Be₄TeO₇ in #216 by a calculation of effective masses (r2SCAN on HSE06's structure, without spin-orbit coupling) → m*_DOS,e 0.35 m0, hole density-of-states effective mass 6.16 m0, average hole effective mass 2.57 m0, electron effective mass in the lightest direction 0.35 m0, m*_e along the heaviest axis 0.35 m0, splitting between the spin-up and spin-down conduction band minima 0.00 eV
indium aluminum oxide (InAlO₃) in #194 by r2SCAN, without spin-orbit coupling, at 300 K → m*_DOS,e 0.30 m0, hole density-of-states effective mass 6.23 m0
copper cadmium aluminum telluride (CuCdAlTe₃) in #20 by r2SCAN+rVV10 → m*_DOS,e 0.12 m0, hole density-of-states effective mass 1.60 m0, minimum energy separation to the next conduction band for states near the CBM 0.46 eV, electron effective mass in the lightest direction 0.13 m0, m*_e along the heaviest axis 0.14 m0, splitting between the spin-up and spin-down conduction band minima 0.00 eV
Cu₂Al₂Te₃S in #5 by r2SCAN+rVV10 → m*_DOS,e 0.25 m0, hole density-of-states effective mass 0.67 m0, minimum energy separation to the next conduction band for states near the CBM 0.66 eV, electron effective mass in the lightest direction 0.24 m0, m*_e along the heaviest axis 0.31 m0, splitting between the spin-up and spin-down conduction band minima 0.00 eV